ordered Mg0.5Zn0.5Se [P-4m2], hydrogen-on-selenium substitution (HSe), an ordered alloy, with the pure elements as reservoirs
functional: rev-vdW-DF2 with HSE06 band edges
remark: not checked against measurements
formation energy for EF in the middle of the band gap: 2.54 eV
equilibrium charge state for a mid-gap Fermi level: 1 e

clean Pd(111), surface Pd atom (bonded to 9 Pd, and to 2 C of the adsorbate; 0.2 Å above the adsorbate-free surface's top heavy atom) beside intact adsorbed hexafluoroacetylacetone (enol), coverage 0.95 per nm²
functional: r²SCAN on r²SCAN+rVV10 geometries
ground-state partial charge on Pd from Bader analysis: 0.06 e
Bader charge of Pd with the core hole (hole charge included): 0.23 e

S at the Σ7 (0001) twist GB in hcp Ru, one solute atom per 1.33 nm²
functional: r²SCAN
remark: not checked against measurements
free-surface segregation energy, ΔE_seg^FS, relative to substitutional solute in bulk Ru, with the solute where cleavage leaves it (negative = segregation favored): -3.13 eV

wurtzite AlN, magnesium–sulfur defect pair (MgAl–SN), charge +1, spin 1/2, about Cs symmetry, nucleus: S with 3 Al at 2.19 to 2.22 Å and 1 Mg at 2.35 Å, part of the defect, 3.16 Å from the atom with the most spin
functional: DD-PBE0 on HSE06 geometries
remark: the isotropic part lacks core polarization
isotropic hyperfine parameter a for ³³S: 9.24 MHz
uniaxial hyperfine constant (A∥ − a)/2 of sulfur-33: 6.21 MHz

amorphous ternary oxide containing indium and zinc in a mole ratio of 1 to 3, Zn atom (bonded to 4 O; 3.96 Å from the defect) at an O vacancy (charge +2; the missing O was bonded to 2 In and 1 Zn; nearest metals In at 2.4 Å, In at 2.4 Å, Zn at 2.7 Å, Zn at 3.0 Å and Zn at 3.4 Å)
functional: HSE06 on r²SCAN geometries
remark: such values missed their lab check; a learned potential made the glass
QCC C_Q for Zn-67: -22.3 MHz

sphalerite-structure AlN:(Be,Zr) with 4.17 at.% Be and 4.17 at.% Zr relative to all cations, stress-free, one quasi-random Al44Be2Zr2N48 cell
functional: r²SCAN+rVV10
ECN of Al: 4.0
mean bond length of aluminum atoms: 1.892 Å
ECN of Zr: 4.0
mean bond length of zirconium atoms: 2.042 Å
ECN of Be: 3.9
mean bond length of beryllium atoms: 1.836 Å

F/Si(100)-(2×1) with F-Si-Si-F dimers, etch step (*Si)2(*SiF)SiF + ClF(g) → (*Si)2SiF2 + *SiClF (ClF breaking the Si-Si dimer bond), 1.18 nm² cell
functional: r²SCAN+rVV10
remark: its k-points omit Γ, so the gap may be too wide; the molecule's second half may instead land elsewhere or escape
computed electronic gap of the thin slab model with surface-bound products, counting surface states: 1.45 eV

(0001)-oriented α-Al2O3 with its surface hydroxylated to 15.3 bridging OH per nm², O atom (in C4FeO4; bonded to C; 3.8 Å above the adsorbate-free surface's top heavy atom; one of 2 alike) of the adsorbed product of the step Fe(CO)5 → Fe(CO)4* + CO, coverage 0.73 per nm²
functional: PBEsol ΔSCF on r²SCAN+rVV10 geometries
remark: not checked against measurements; the product may have lower forms; less sure, as electrons probably drifted into a level that the hole pulls down
core-level O 1s binding-energy shift relative to O bonded to C in gaseous Fe(CO)5, a mean over 5 such atoms: -2.60 eV

tetragonal SrTiO3, aluminum–vacancy defect pair (AlTi–VO), charge +2, spin 1/2, on the O site with 4 Sr and 2 Ti at a mean 2.49 Å, about C1 symmetry, nucleus: Sr with 12 O at 2.65 to 2.91 Å, 2.79 Å from the atom with the most spin
functional: DD-PBE0 on HSE06 geometries
remark: some of the distortion may be the host's own; the isotropic part lacks core polarization
a_iso(⁸⁷Sr): 3.63 MHz
axial hyperfine constant b(⁸⁷Sr) (with A∥ = a + 2b): 0.21 MHz

Al(CH2CHCH2)Cl* dissociation to AlCl* + CH2CHCH2* on NiAl(100)-Al
functional: rev-vdW-DF2
remark: the saddle has no imaginary mode on a rigid slab; the barrier may be too low, as DFT didn't follow the whole path
Al-C bond length in the transition state (breaking bond): 2.50 Å
Bader charge on the adsorbate in the transition state (net): -2.36 e
ZPE difference between transition state and initial state: -0.02 eV

AlCl2–I bond-breaking step AlCl2I* → AlCl2* + I* on Al-terminated D023-ZrAl3(110)
functional: RPBE//rev-vdW-DF2
remark: the saddle is mainly another motion than the bond's breaking
activation energy from the adsorbed reactant: 0.00 eV
transition-state energy referenced to the vapor-phase reactant: -1.44 eV

ZrB2 [P6/mmm], scandium-on-zirconium substitution (ScZr), rich limits set by the pure elements or spontaneous vacancies, ignoring other compounds
functional: PBEsol on r²SCAN geometries
remark: not checked against measurements; may not be converged with the cell's size
solution energy of Sc under Zr-rich conditions, relative to bulk Sc: 0.14 eV
solution energy of Sc under B-rich conditions, relative to bulk Sc: -3.10 eV